compound; system; method; remark; result
gas-phase reaction Al(C2H5)2(acac) → Al(CH3C(O)CHC(CH2)O)(C2H5) + C2H6; acac: acetylacetonate; optB88-vdW//PBE0-D3(BJ); not checked against measurements; reaction enthalpy at 298 K 90.4 kJ/mol
gas-phase reaction Al(N(CH3)2)3 → Al(N(CH3)2) + CH3N(CH3)N(CH3)CH3; -; PBE0-D3(BJ); not checked against measurements; "reaction enthalpy at 298 K 347.7 kJ/mol; reaction entropy at 298 K and 1 bar 167 J/(mol K)"
gas-phase reaction cod → cyclo[CH2CH2CHCHCH2CHCHCH] + H; cod: 1,5-cyclooctadiene; ωB97M(2)//PBE0-D3(BJ); not checked against measurements; reaction enthalpy at 298 K 360.5 kJ/mol
gas-phase reaction Al(CH3CH(CH2)CH3)2(EtCp) → Al(cyclo[C(CH2)CHCHCHCH])(CH3CH(CH2)CH3)2 + CH3; -; optB88-vdW//PBE0-D3(BJ); not checked against measurements; reaction enthalpy at 298 K 285.8 kJ/mol